Within r2SCAN, the (113) facet of Mn2FeGa2Al [P4/nmm] (slab: large) is found to have a ΔE_OH* (r2SCAN) of -0.92 eV. Within r2SCAN, the (112) facet of Hf2CuZnGe2 [Immm] (slab: large) is found to have a ΔE_OH* (r2SCAN) of -1.24 eV. The (311) facet of Cs2Ni3PdTe4 [C222] (slab: large) was studied in r2SCAN, where its ΔE_OH* (r2SCAN) equals 0.64 eV, its ΔE_OOH* (r2SCAN) equals 3.68 eV and its ΔEad(OH) − ΔEad(OOH) from DFT with r²SCAN equals -3.04 eV. Within r2SCAN, the (104) surface of Cs4HgBr3 [P4/mmm] is found to have a ΔE_OH* (r2SCAN) of -1.21 eV. Within r2SCAN, the (010) facet of Ni8PdPt3Ir4O32 [Pmm2] (slab: large) is found to have a ΔE_OH* (r2SCAN) of 1.27 eV, a ΔE_OOH* (r2SCAN) of 4.27 eV and a ΔEad(OH) − ΔEad(OOH) from DFT with r²SCAN of -3 eV. Within r2SCAN, the (001) facet of NiFe2AsTe2 [Pm] is found to have a ΔE_OH* (r2SCAN) of 0.67 eV. The (011) surface of Cu3HfS4 [Amm2] was studied in r2SCAN, where its ΔE_OH* (r2SCAN) equals 0.76 eV, its ΔE_OOH* (r2SCAN) equals 4.25 eV and its ΔEad(OH) − ΔEad(OOH) from DFT with r²SCAN equals -3.49 eV.